Simulation summary

GGA-PBEsol gives the V<sub>W</sub>-P<sub>Se</sub> complex in 2H-WSe<sub>2</sub> (2H polytype, at the measured lattice, charge -1, Cs symmetry, local vibrational mode: the highest of 2) (remark: the ground state's spin is unsure) an ω<sub>harm</sub> of 389 cm-1.